First-principles data

Q: What does transition-state theory on r2SCAN+rVV10 give for one N2 molecule in amorphous Y2Si2O7 (remark: not checked against measurements; a learned potential made the glass; uncertain by an order of magnitude or more; a real film may be far more permeable; in some cells a lower path may be missing)?
A: The log10 of the permeability coefficient in mol/(m·s·Pa) at infinite dilution and 25 °C, median over 5 simulation cells is -71.1, the log10 of the permeability coefficient in mol/(m·s·Pa) at infinite dilution and 200 °C, median over 5 simulation cells is -50.6, the log10 of the permeability coefficient in mol/(m·s·Pa) at infinite dilution and 400 °C, median over 5 simulation cells is -40.2 and the log10 of the permeability coefficient in mol/(m·s·Pa) at infinite dilution and 900 °C, median over 5 simulation cells is -29.6.

Q: What does transition-state theory on r2SCAN+rVV10 give for one H2O molecule in amorphous phase of GeSe (remark: not checked against measurements; a learned potential made the glass; uncertain by an order of magnitude or more; a real film may be far more permeable; in some cells a lower path may be missing, or what the saddle joins is unconfirmed, or the barrier is only a lower bound for its path)?
A: The log10 of the permeability coefficient in mol/(m·s·Pa) at infinite dilution and 200 °C, median over 5 simulation cells is -22.5 and the log10 of the permeability coefficient in mol/(m·s·Pa) at infinite dilution and 400 °C, median over 5 simulation cells is -20.4.

Task: estimate the transition-state theory on r2SCAN+rVV10 result for one N2 molecule in amorphous phase of GeS₂ (at the bottleneck of one simulation cell, centered 2.5 Å from the nearest atom of the unperturbed glass, shortest guest–host contact N···S 2.93 Å) (remark: not checked against measurements; a learned potential made the glass; uncertain by an order of magnitude or more; a real film may be far more permeable).
Answer: cell-specific log10 permeability (mol/(m s Pa), dilute gas, T = 25 °C) -23.5, cell-specific log10 permeability (mol/(m s Pa), dilute gas, T = 200 °C) -20.2 and cell-specific log10 permeability (mol/(m s Pa), dilute gas, T = 400 °C) -18.5

Task: estimate the transition-state theory on rev-vdW-DF2 on r2SCAN+rVV10 geometries result for one H2 molecule in amorphous phase of GeO₂ (remark: not checked against measurements; a learned potential made the glass; uncertain by an order of magnitude or more; a real film may be far more permeable; in some cells one of the path's saddles is unconfirmed, so the barrier may be too low, or the top is approximate, as no saddle converged).
Answer: log10 of the permeability coefficient in mol/(m·s·Pa) at infinite dilution and 25 °C, median over 5 simulation cells -19.2, log10 of the permeability coefficient in mol/(m·s·Pa) at infinite dilution and 200 °C, median over 5 simulation cells -16.9 and log10 of the permeability coefficient in mol/(m·s·Pa) at infinite dilution and 400 °C, median over 5 simulation cells -15.8

Task: estimate the transition-state theory on r2SCAN+rVV10 result for one N2 molecule in amorphous phase of InGaZnO₄ (at one cell's bottleneck, in a ring of 4 In, 2 Zn and 6 O atoms, centred 1.84 Å from the nearest atom of the undisturbed glass, closest contact N to Zn 2.06 Å) (remark: not checked against measurements; a learned potential made the glass; bonds of the glass change; a lower path may be missing; uncertain by an order of magnitude or more; a real film may be far more permeable).
Answer: cell-specific log10 permeability (mol/(m s Pa), dilute gas, T = 25 °C) -80.4, cell-specific log10 permeability (mol/(m s Pa), dilute gas, T = 200 °C) -56.5 and cell-specific log10 permeability (mol/(m s Pa), dilute gas, T = 400 °C) -44.3

Q: What does transition-state theory on r2SCAN+rVV10 give for one Ne atom in amorphous GeSe2 (at one cell's bottleneck, in a ring of 10 Ge and 10 Se atoms, centred 2.53 Å from the nearest atom of the undisturbed glass, closest contact Ne to Se 2.77 Å) (remark: not checked against measurements; a learned potential made the glass; the top is approximate, as no saddle converged; uncertain by an order of magnitude or more; a real film may be far more permeable)?
A: The cell-specific log10 permeability (mol/(m s Pa), dilute gas, T = 25 °C) is -19.7, the cell-specific log10 permeability (mol/(m s Pa), dilute gas, T = 200 °C) is -17.4 and the cell-specific log10 permeability (mol/(m s Pa), dilute gas, T = 400 °C) is -16.2.

Task: estimate the transition-state theory on r2SCAN+rVV10 result for one CO molecule in amorphous phase of As₂Se₃ (at the bottleneck of one simulation cell, centered 2.17 Å from the nearest atom of the unperturbed glass, shortest guest–host contact C···Se 3.07 Å) (remark: not checked against measurements; a learned potential made the glass; uncertain by an order of magnitude or more; a real film may be far more permeable).
Answer: cell-specific log10 permeability (mol/(m s Pa), dilute gas, T = 25 °C) -24.1, cell-specific log10 permeability (mol/(m s Pa), dilute gas, T = 200 °C) -20.5 and cell-specific log10 permeability (mol/(m s Pa), dilute gas, T = 400 °C) -18.6

Q: What does transition-state theory on PBE0-D3(BJ) on r2SCAN+rVV10 geometries give for one Ne atom in amorphous phase of TiSi₂O₆ (remark: not checked against measurements; a learned potential made the glass; uncertain by an order of magnitude or more; a real film may be far more permeable)?
A: The log10 of the permeability coefficient in mol/(m·s·Pa) at infinite dilution and 25 °C, median over 5 simulation cells is -22.4, the log10 of the permeability coefficient in mol/(m·s·Pa) at infinite dilution and 200 °C, median over 5 simulation cells is -19.2, the log10 of the permeability coefficient in mol/(m·s·Pa) at infinite dilution and 400 °C, median over 5 simulation cells is -17.6 and the log10 of the permeability coefficient in mol/(m·s·Pa) at infinite dilution and 900 °C, median over 5 simulation cells is -15.9.